r²SCAN predicts that Ir on the Ge site (IrGe) in tetragonal GeO2 has a Bader charge of the Ir atom (defect charge +2) of 2.26 e, a Bader charge of the Ir atom (defect charge +1) of 2.14 e, a Bader charge of the Ir atom (defect charge 0) of 1.89 e and a Bader charge of the Ir atom (defect charge -1) of 1.55 e. r²SCAN gives Ir on the Hf site (IrHf) in tetragonal HfO2 (remark: this charge state isn't settled) a Bader charge of the Ir atom (defect charge +7) of 2.51 e, a Bader charge of the Ir atom (defect charge +6) of 2.37 e, a Bader charge of the Ir atom (defect charge +2) of 2.35 e, a Bader charge of the Ir atom (defect charge +1) of 2.10 e, a Bader charge of the Ir atom (defect charge 0) of 1.82 e and a Bader charge of the Ir atom (defect charge -1) of 1.43 e.